Simulation summary

| Compound | Space group | Functional | Result |
|---|---|---|---|
| LaWN3 | Amm2 | r²SCAN | theoretical density 9.16 g/cm³ |
| C₁₄H₁₄O₇Zn | P2₁ | r2SCAN+rVV10 | second-order elastic constant C11 26.3 GPa; second-order elastic constant C12 9.7 GPa; second-order elastic constant C13 19.4 GPa; second-order elastic constant C22 23.1 GPa; second-order elastic constant C23 11.1 GPa; second-order elastic constant C33 87.1 GPa |